{"formula": "famatinite In0.25Ga0.75As(001) surface", "xc": "r2SCAN+rVV10", "surface formation energy [J/m2]": 1.00}
{"formula": "AlTi2Nb2N5", "sg": "I4/mmm", "xc": "r2SCAN", "formation energy from the elements [eV per atom]": -1.45}
{"formula": "ZnGa2GeN4", "sg": "I-42m", "case": "temperature: 300, grain: 2", "xc": "r2SCAN", "c-axis lattice thermal conductivity at 300 K from the Boltzmann transport equation with r2SCAN [W/m-K]": 91.96}
{"formula": "Ca4ZrIr", "sg": "P4/nmm, no. 129", "case": "wavelength: 633, thickness: 10", "xc": "PBEsol, for the best-conducting or the mean polarisation", "remark": "above a zero of ε1 at 2.39 eV that is too damped to count", "energy ħω_pl of the lowest plasma resonance (highest-conductivity or mean polarisation) [eV]": 10.26}
{"formula": "HgSe3", "sg": "C2, no. 5", "case": "temperature: 600, bands: hse06, carriers: electrons, doping: 19", "xc": "perturbation theory (r2SCAN)", "high-frequency dielectric constant ε_∞ used in the AMSET calculation": 11.1}
{"formula": "ordered Hg0.5Zn0.5Br2", "sg": "R-3m, no. 166", "case": "wavelength: 355, thickness: 2000, diameter: 50, bias: 3, gap: HSE06, bands: semilocal", "xc": "a photodiode's simulation (drift-diffusion, with HSE06's gap and AMSET on r2SCAN's bands)", "photodiode f_3dB [GHz]": 0.46, "quantum efficiency at a wavelength of 355 nm [%]": 63, "efficiency-bandwidth product [GHz]": 0.29, "saturation current density J_sat [A/cm²]": 114.3}
{"formula": "NdZn2GaGe", "sg": "I4mm, no. 107", "xc": "r2SCAN", "V/N [Å³ per atom]": 18.9}
{"formula": "LiCo4GaO8", "sg": "P2_13, no. 198", "xc": "r2SCAN+U", "largest atomic magnetic moment [μB]": 2.77, "net magnetization [T]": 0.00, "energy of the lowest non-ferromagnetic order relative to the ferromagnetic state [meV per magnetic atom]": -26}
{"formula": "GeS", "sg": "R-3m, no. 166", "xc": "HSE06", "calculated band gap [eV]": 0.40, "expt.": "GeS (Pnma): band gap = 1.8 eV (300 K)"}
{"formula": "ScMoO2", "sg": "C2/c", "xc": "r2SCAN+U", "calculated E_g (direct) [eV]": 0.58}
{"formula": "Cu15Si4(110) surface", "sg": "I-43d, no. 220", "xc": "r2SCAN", "surface formation energy [J/m2]": 1.61}
{"formula": "ZnGaAlGeN4", "sg": "I-4, no. 82", "case": "temperature: 600, bands: hse06, doping: 21", "xc": "r2SCAN's bands fitted to HSE06's (with spin-orbit coupling)", "band gap E_g used in the calculation (HSE06 including spin–orbit interaction, overlap counted as negative) [eV]": 3.55}
{"formula": "Sr2AgSc2Ge2VO12", "sg": "C2/c, no. 15", "xc": "r2SCAN", "formation energy from the elements [eV per atom]": -2.67}
{"formula": "Li2CrO3", "sg": "Fddd", "xc": "derived from harmonic phonons (r2SCAN+U, with PBEsol+U's Born charges)", "C_V/V (r2SCAN+U, harmonic, T = 298 K) [MJ/(m³·K)]": 3.62}
{"formula": "GaAl2SI5", "sg": "P-1", "xc": "r2SCAN", "V/N [Å³ per atom]": 48.3}
{"formula": "ZnBe4O5", "sg": "P2_1, no. 4", "xc": "TASK", "TASK-calculated energy separation between the lowest direct gap and the fundamental gap [eV]": 0.05}